{"formula": "Ca₄BiTe₂Cl", "sg": "I4/mmm, No. 139", "xc": "DFT (r2SCAN)", "energy of formation [eV per atom]": -1.78}
{"formula": "Ag2CdGeSeTe3", "sg": "Cm", "xc": "optB88-vdW", "energy of formation [eV per atom]": -0.21}
{"formula": "CuAg₃", "sg": "P6̄m2, No. 187", "xc": "DFT (r2SCAN)", "energy of formation [eV per atom]": 0.09}
{"formula": "CdAsO₂Cl", "sg": "P2₁/m, No. 11", "xc": "r2SCAN+D4", "energy of formation [eV per atom]": -1.35}
{"formula": "Li4SrAs2", "sg": "R-3m", "xc": "r2SCAN+SOC", "energy of formation [eV per atom]": -1.01}
{"formula": "CsYSe2", "sg": "R-3m", "xc": "LAK", "remark": "doubtful: it includes the strain energy of another functional's geometry", "energy of formation [eV per atom]": -1.97}
{"formula": "Lu₂Nb₂S₃O₅", "sg": "P1, No. 1", "xc": "DFT (PBEsol)", "energy of formation [eV per atom]": -2.39}
{"formula": "GaVO4", "sg": "Fd-3m", "xc": "DFT (PBEsol)", "energy of formation [eV per atom]": -2.05}
{"formula": "HfNi₂Si₃", "sg": "P4̄m2, No. 115", "xc": "DFT (PBEsol)", "energy of formation [eV per atom]": -0.53}
{"formula": "NbMo₅", "sg": "Cmmm, No. 65", "xc": "PET-OMat-S (machine-learned potential)", "energy of formation [eV per atom]": -0.05}
{"formula": "NbV₃Au₄Al₄", "sg": "C2/m, No. 12", "xc": "DFT (r2SCAN)", "remark": "not the ground state", "energy of formation [eV per atom]": -0.36}
{"formula": "In₂Ga₂Al₃P₇", "sg": "R3m, No. 160", "xc": "DFT (r2SCAN)", "energy of formation [eV per atom]": -0.55}
{"formula": "rhombohedral perovskite LaAlO₃", "measured": "formation enthalpy = -3588 kJ/mol for La2Al2O6, or -3.7185 eV/atom (298 K)", "xc": "DFT (r2SCAN)", "energy of formation [eV per atom]": -3.62}
{"formula": "SrYIn₄", "sg": "I4̄m2, No. 119", "xc": "OFR2", "energy of formation [eV per atom]": -0.40}
{"formula": "TiNi₂Al₃", "sg": "P4/mmm, No. 123", "xc": "hybrid DFT (HSE06)", "remark": "doubtful: it includes the strain energy of another functional's geometry", "energy of formation [eV per atom]": -0.64}
{"formula": "Ti₃Co₂Cu", "sg": "P4/mmm, No. 123", "xc": "rMS-RPBEl", "remark": "doubtful: it includes the strain energy of another functional's geometry", "energy of formation [eV per atom]": -0.35}
{"formula": "Ti₂Ni", "sg": "I4/mmm, No. 139", "measured": "Ti2Ni (Fd-3m): formation enthalpy = -83.68 kJ/mol (298 K)", "xc": "DFT (r2SCAN)", "energy of formation [eV per atom]": -0.29}
{"formula": "CsSnI₃", "sg": "I4/mcm, No. 140", "xc": "hybrid DFT (HSE06)", "energy of formation [eV per atom]": -1.10}
{"formula": "Sr₂SeH₂", "sg": "P3̄m1, No. 164", "xc": "BEEF-vdW", "energy of formation [eV per atom]": -1.17}
{"formula": "YPd2B2C", "sg": "I4/mmm", "xc": "PET-OMat-S (machine-learned potential)", "energy of formation [eV per atom]": -0.53}
{"formula": "Pd₅SiAs", "sg": "P4/mmm, No. 123", "xc": "RPA@r2SCAN", "remark": "doubtful: it includes the strain energy of another functional's geometry", "energy of formation [eV per atom]": -0.40}
{"formula": "Ge₂N₂O", "sg": "Cmc2₁, No. 36", "xc": "OFR2", "energy of formation [eV per atom]": -0.63}
{"formula": "FeB-type LaSi", "measured": "formation enthalpy = -130 kJ/mol, or -0.65 eV/atom (298 K)", "xc": "hybrid DFT (HSE06)", "remark": "doubtful: it includes the strain energy of another functional's geometry", "energy of formation [eV per atom]": -0.83}
{"formula": "Pt₄ZnGe₂", "sg": "P4/mmm, No. 123", "xc": "PET-OMat-S (machine-learned potential)", "energy of formation [eV per atom]": -0.34}
{"formula": "HfWCu", "sg": "P4/nmm", "xc": "PET-MAD-S 1.6 (machine-learned potential)", "energy of formation [eV per atom]": -0.11}
{"formula": "Sc2InYN4", "sg": "R-3m", "xc": "DFT (r2SCAN)", "remark": "doubtful: it includes the strain energy of another functional's geometry", "energy of formation [eV per atom]": -1.55}
{"formula": "La₂ZnSn", "sg": "Pmm2, No. 25", "xc": "DFT (r2SCAN)", "energy of formation [eV per atom]": -0.60}
{"formula": "Zn₄STe₃", "sg": "Amm2, No. 38", "xc": "hybrid DFT (HSE06)", "energy of formation [eV per atom]": -0.65}
{"formula": "Cd7Sn3", "sg": "C2/m", "xc": "DFT (PBEsol)", "energy of formation [eV per atom]": 0.04}
{"formula": "Sc₆RuP₂", "sg": "P6̄2m, No. 189", "xc": "DFT-LDA", "energy of formation [eV per atom]": -0.90}
{"formula": "Cs₃NaMoWO₈", "sg": "P3m1, No. 156", "xc": "hybrid DFT (HSE06)", "energy of formation [eV per atom]": -2.14}
{"formula": "YLuRu4Ge2Si2", "sg": "Amm2", "xc": "SevenNet-l3i5 (machine-learned potential)", "energy of formation [eV per atom]": -0.78}